First-principles data

With PW6B95-D3(BJ)//ωB97X-D3(BJ), we obtain for the gas-phase oxidative addition NbCp(CO)3 + SiH4 → NbH(SiH3)Cp(CO)3 (remark: the same calculation in ωB97M-V missed its lab check on transition metals' reaction enthalpies) a reaction enthalpy at 298 K of -104.1 kJ/mol.
Calculations on the gas-phase reaction ZnEtCl → ZnHCl + C2H4 with PBE0-D3(BJ) (remark: not checked against measurements) yield a reaction enthalpy at 298 K of 120.8 kJ/mol and a reaction entropy at 298 K and 1 bar of 133 J/(mol K).
With PBE0-D3(BJ)//ωB97X-D3(BJ), we obtain for the gas-phase reaction Hf(CH3O)(MeCp)2(CH3) + Si(NH2)4 → Hf(NHSi(NH2)3)(CH3O)(MeCp)(CH3) + MeCpH (second reactant: a molecular model of an amino group; surface modeled: silicon nitride; MeCpH: 1-methylcyclopentadiene) (remark: not checked against measurements; the new group bends back onto the metal, which a surface may not allow) a reaction enthalpy at 298 K of 33.4 kJ/mol.
Calculations on the gas-phase reaction SiF3(NHMe) → SiHF3 + HN=CH2 with r2SCAN-D4//PBE0-D3(BJ) (remark: not checked against measurements) yield a reaction enthalpy at 298 K of 190.0 kJ/mol.
With RPBE//PBE0-D3(BJ), we obtain for the gas-phase reaction Mo(CH2CHCH2)4 → Mo(CH2CHCH2)2(CH2CHCH) + CH3CHCH2 (remark: not checked against measurements) a reaction enthalpy at 298 K of 54.6 kJ/mol.
With PBE0-D3(BJ)//ωB97X-D3(BJ), we obtain for the gas-phase ligand exchange MoO2F2 + AlH(CH3)2 → MoH(O)2F + Al(CH3)2F (remark: not checked against measurements) a reaction enthalpy at 298 K of -66.3 kJ/mol.
With CCSD(T)//PBE0-D3(BJ), we obtain for the gas-phase reaction AsH2Et → AsH + C2H6 (remark: not checked against measurements) a reaction enthalpy at 298 K of 120.8 kJ/mol.
With ωB97M-V//ωB97X-D3(BJ), we obtain for the gas-phase oxidative addition Cu(hfac) + SiH4 → CuH(SiH3)(hfac) (hfac: hexafluoroacetylacetonate) (remark: this method missed its lab check on transition metals' reaction enthalpies; a species has a lower, rearranged form; a species is a high-lying triplet, not what would really form) a reaction enthalpy at 298 K of 214.8 kJ/mol, a Gibbs energy of reaction at 100 °C and 1 bar of 254.9 kJ/mol, a Gibbs energy of reaction at 200 °C and 1 bar of 266.1 kJ/mol, a Gibbs energy of reaction at 300 °C and 1 bar of 277.1 kJ/mol and a Gibbs energy of reaction at 400 °C and 1 bar of 287.9 kJ/mol.